Computed values

Formula; Space group; System; Method; Remark; ΔH_f [eV/atom]
Mo2Re2S5Se3; Pm; -; PET-MAD-S 1.6 (machine-learned potential); doubtful: it includes the strain energy of another functional's geometry; -0.61
tetragonal Ag2Ba3Mg; P4/mmm; -; HSE; doubtful: it includes the strain energy of another functional's geometry; -0.15
Y3PtIn3Sn2; P-62m; -; HSE; doubtful: it includes the strain energy of another functional's geometry; -0.82
tetragonal C5Ta4Zr; I4/mmm; -; r2SCAN+SOC; doubtful: it includes the strain energy of another functional's geometry; -0.79
Co2Ag2CuRu; C2/m; -; GGA-PBEsol; -; 0.43
orthorhombic S3Sr; Aea2; -; optB88-vdW; -; -1.30
trigonal AlN2Ta; P3m1; -; HSE; doubtful: it includes the strain energy of another functional's geometry; -0.91
tetragonal Ni2Si2Zr; I4/mmm; -; r2SCAN+rVV10; -; -0.86
monoclinic Sc4SeTe5; C2; -; HSE; -; -1.49
tetragonal Br5InTl4; I4/m; -; vdW-DF2; doubtful: it includes the strain energy of another functional's geometry; -1.22
W7Ag; Cmmm; -; vdW-DF3-opt1; doubtful: it includes the strain energy of another functional's geometry; 0.15
triclinic S2SeTeTl8; P-1; -; PET-MAD-S 1.6 (machine-learned potential); -; -0.44
LaNiSi2; R-3m; -; DFT-LDA; doubtful: it includes the strain energy of another functional's geometry; -0.82
CdHg2S3; Cc; -; PET-MAD-S 1.6+D3(BJ) (machine-learned potential); -; -0.46
tetragonal AlPd4Sc5; P4/mmm; -; PET-OMat-S (machine-learned potential); -; -0.81
trigonal GeSnTe3; P-31m; nanosheet, 1L; r2SCAN+rVV10; -; -0.07
trigonal CdCl6CrTl; P312; -; r²SCAN; -; -1.40
cubic BiTi; P213; -; DFT-LDA; doubtful: it includes the strain energy of another functional's geometry; -0.20
trigonal Cu3O; P-31m; -; r2SCAN+D4; doubtful: it includes the strain energy of another functional's geometry; -0.27
monoclinic GeSe8Si2Sn; C2; -; DFT-LDA; doubtful: it includes the strain energy of another functional's geometry; -0.29
orthorhombic As4CuGe3; Pmn21; -; SCAN+rVV10; doubtful: it includes the strain energy of another functional's geometry; 0.03
rhombohedral CdP2Rb4; R-3m; -; r²SCAN; -; -0.44
cubic CoGeTa; P-43m; -; GGA-PBEsol; -; -0.15
monoclinic AlAs2In2Sb; Cm; -; GGA-PBEsol; -; -0.18
tetragonal AsBaPt2; I-42d; -; rev-vdW-DF2; doubtful: it includes the strain energy of another functional's geometry; -0.71
ZrO2I2; P-1; -; rev-vdW-DF2; doubtful: it relaxed to a cell whose proportions differ from the given one's by over 8%; -1.59
Sr2MnTeO6; I4/m; -; r2SCAN+rVV10; not the ground state; -2.40
rhombohedral Cu2PdY4Zn; R-3m; -; HSE; doubtful: it includes the strain energy of another functional's geometry; -0.49
triclinic Ge4OSe7; P1; -; GGA-PBEsol; -; -0.32
Ba2Sr7; P-3m1; -; HSE; doubtful: it includes the strain energy of another functional's geometry; 0.02
tetragonal AsO8Sc2V; I-4m2; -; r²SCAN; -; -2.84
MoGe; P213; -; LAK; doubtful: it includes the strain energy of another functional's geometry; -0.03